Calculated properties

At the rev-vdW-DF2 level, an ordered monolayer of the carboxylic acid C12H24O2 (R-COOH → RCOO* + H*, R = undecyl, H* on a surface anion) on bare monoclinic ZrO2(-111) (4.51 molecules per nm², 2 per cell) (remark: this kind of calculation missed its lab check) shows a SAM thickness (uncoated surface's top atom to molecules' top atom, H atoms excluded) of 12.8 Å. At the r2SCAN ΔSCF on r2SCAN+rVV10 geometries level, a Co atom (in C11H10Co2O5; bonded to 5 C and Co) of the adsorbed product of the step CCTBA → CO* + C11H10Co2O5* (CCTBA dissociates at its Co-C bond) on bare (111)-oriented iridium surface (coverage 0.98 × 10¹⁴ cm⁻²) (remark: its lab check passed, but had no case like this; its calibration, in a metal, may not carry over; the product may have lower forms; a charge-transfer final state, so the main line may lie higher; less sure for a transition metal in a compound) shows a Co 2p3/2 core-level binding energy (CLBE, Fermi-level reference, aligned to one measured peak) of 779.65 eV. At the hybrid DFT (HSE06) level, Mo on In's site next to a vacancy of In in bixbyite In2O3 (space group Ia-3) (charge +1, spin 1/2, on the In site with 6 O at a mean 2.18 Å and the In site with 6 O at a mean 2.19 Å, about C1 symmetry, nucleus: In with 6 O at 2.07 to 2.30 Å, 2.3 Å from the atom with the most spin) (remark: this charge is never the stable one) shows an indium-115 quadrupole coupling constant eQV_zz/h of 106 MHz, an electric field gradient asymmetry parameter of 0.54, a N↑ − N↓ in the atom's Voronoi cell of -0.006 electrons, a local s-channel spin population (PAW-sphere projection) of -0.006 electrons, a local p-channel spin population (PAW-sphere projection) of -0.005 electrons and a N_d↑ − N_d↓ in the atom's PAW sphere of 0.002 electrons. At the HSE06 at r2SCAN's lattice level, a H interstitial defect neighboring Ca on the Al site in 2H-aluminum nitride (charge +1, C1 symmetry, local vibrational mode: the 3rd highest of 3, a bend or wag of H across its bond to N) shows a ν_harm of 1022 cm-1. According to PBE0-D3(BJ)//ωB97X-D3(BJ), the gas-phase dissociative ionization e⁻ + TeCl(NiPr2) → TeCl + NiPr2⁺ (rearranged) + 2 e⁻ (remark: not checked against measurements) has a minimum energy thermochemically required for the reaction at 0 K of 6.59 eV. According to HSE06 + one-dimensional multiphonon theory, Co on the Ti site in rutile (titania) (spin state with total moment 4 μB for defect charge -1 and 3 μB for defect charge -2) (remark: the spin is unsure; depends on the cell's size; the host also self-traps holes; other routes probably dominate; depends on where the coupling is taken; such values missed their lab check badly, and real capture can be far faster) has a direct nonradiative multiphonon hole capture cross section at room temperature, initial charge state -2 of 5.1e-19 cm², a direct nonradiative multiphonon hole capture cross section at T = 150 K, initial charge state -2 of 5.7e-19 cm², a direct nonradiative multiphonon hole capture cross section at T = 450 K, initial charge state -2 of 5.5e-19 cm², a hole trapping coefficient at room temperature via direct multiphonon emission, trap charge state -2 prior to capture of 3.7e-12 cm³/s and an E_a(σ_p) near 300 K, q = -2 before capture of 0.00 eV. According to RPBE, germanium monotelluride (GeTe) (space group R3m, no. 160) (polar rhombohedral structure, in biaxial tension in (0001), equal strains in the plane, free along its normal) (remark: not checked against measurements; in r2SCAN an instability sets in before the peak) has a biaxial σ_ideal (true stress, first peak) of 7.08 GPa and an in-plane equibiaxial strain ΔL/L_0 at the stress peak of 15 %. According to DFT (r2SCAN), V_As near the Al₂O₃/GaAs(001) interface (Ga-terminated GaAs) (site 1.7 Å inside GaAs from interface 1, where the upper (001) face of GaAs, terminated by cations, meets Al₂O₃, with 4 Ga nearest neighbours) (remark: one site in one model; a metastable level in HSE06; the defect moves or rebonds away from this site; includes a wider rearrangement of the stack; not converged with the cell's size; the same calculation in HSE06 missed its lab check) has a defect transition level (0/-1) above E_V of GaAs of 0.66 eV. At the G₀W₀@r2SCAN + r2SCAN relaxation energies level, a H interstitial defect in luzonite Ga₀.₇₅Al₀.₂₅As (chemically ordered alloy) (remark: a lower state may be missing; not converged with the cell's size; not checked against measurements) shows a (+/-) thermodynamic transition level above the valence band edge of 0.99 eV. At the hybrid DFT (HSE06) level, Y on the Ca site neighboring O on the F site in α-calcium fluoride (ground-state configuration in each charge state) (remark: the supercell may bias an open shell's anisotropy; not checked against measurements) shows a change in defect formation energy at -1.5% volumetric strain under hydrostatic deformation, charge state +1, Fermi level at the VBM of 16 meV, a change in defect formation energy at +1.5% volumetric strain under hydrostatic deformation, charge state +1, Fermi level at the VBM of -15 meV, an E_f(ε) − E_f(0) for charge state q = +1 with E_F at the VBM, biaxial strain ε = -2% in the (001) plane, most favorable orientation of 57 meV, an E_f(ε) − E_f(0) for charge state q = +1 with E_F at the VBM, biaxial strain ε = +2% in the (001) plane, most favorable orientation of 15 meV, a strain-induced shift in formation energy for the lowest-energy defect orientation, uniaxial stress along [110], -1% strain, q = +1, E_F = E_VBM of 7 meV and a strain-induced shift in formation energy for the lowest-energy defect orientation, uniaxial stress along [110], +1% strain, q = +1, E_F = E_VBM of -3 meV. At the RPBE//r2SCAN+rVV10 level, α-Al₂O₃(0001) (initially bare) after replacement of 2.9 O/nm² with 2 Br per O (periodic surface cell, 1.37 nm² in area) (remark: a rebuilt layer, which a real surface needn't reach) shows a vacuum level offset between the modified and unmodified surfaces (modified minus unmodified), referenced to the bulk-like region of the slab of 1.89 eV. At the rev-vdW-DF2 level, CH₃CH on the Al/Ru-terminated (110) surface of RuAl (remark: some starts fell apart, so it may be short-lived) shows a q_Bader(ads) of -0.59 e, a ΔWF on adsorption, 1.01 nm² per adsorbate of -0.45 eV and a highest unscaled harmonic adsorbate frequency ω_max of 3011 cm-1. At the r2SCAN+rVV10 level, the etch reaction SrF2(s) + iPrOH(g) → SrF(OiPr)(g) + HF(g) of bulk SrF2 (space group Fm-3m) shows an overall reaction energy, normalized per atom removed of 5.34 eV. According to DFT (r2SCAN), an O atom (bonded to 2 In and 1 Ga; 3.67 Å from the defect) at interstitial H (charge -1; as a hydroxyl; nearest metals Zn at 2.5 Å, Zn at 2.5 Å, Zn at 2.7 Å, Ga at 2.8 Å and In at 3.1 Å) in a-InGaZnO (In:Ga:Zn = 1:1:2) (remark: such values missed their lab check; a learned potential made the glass; it may ionize in a larger cell; metals trap two of the electrons, and in HSE06 such forms are almost never as stable as charge +1; includes a lasting rearrangement of the glass) has a ¹⁷O quadrupolar coupling constant C_Q of 3.74 MHz and a quadrupolar asymmetry parameter η_Q of 0.65. At the DFT (r2SCAN) level, an H atom (neighbours Ga at 1.64 Å (which has 4 O), Zn at 1.73 Å (4 O); nearest O at 2.48 and 2.54 Å) at an O vacancy with one H 2.9 Å away (charge 0; as H on metal; the missing O was bonded to 1 Ga and 3 Zn; the metals nearest to the vacant site are Zn at 1.7 Å, Zn at 1.9 Å, Ga at 3.4 Å, Zn at 3.4 Å and Ga at 3.6 Å) in a-Ga-Zn-O (cation ratio Ga:Zn = 1:2) (remark: a learned potential made the glass; this form is never the stable one in HSE06) shows a l = 0 component of the spin population in the atom's PAW augmentation sphere of 0.003 electrons. According to r2SCAN with HSE06 band edges + a polaron self-interaction correction, Sr on B's site in Al7BN8 (space group Cm) (an ordered alloy, in the growth that favours it most, with chemical potentials relative to the elements of -1.3 eV for Sr and -1.72 eV for B) (remark: the host itself is unstable; the chemical potentials are unsure; not converged with the cell's size; not checked against measurements) has a formation energy at the VBM for charge state 0 of 1.56 eV.